Calculated properties

## Sr2(SO3)(SO4) (space group Cm)
r²SCAN results
strontium phonon band centre: 130 cm⁻¹
sulfur phonon band centre: 599 cm⁻¹
oxygen phonon band centre: 475 cm⁻¹

## V$_2$SiO$_4$ (space group Pnma)
r2SCAN+U results
vanadium phonon band centre: 252 cm⁻¹
silicon phonon band centre: 581 cm⁻¹
oxygen phonon band centre: 504 cm⁻¹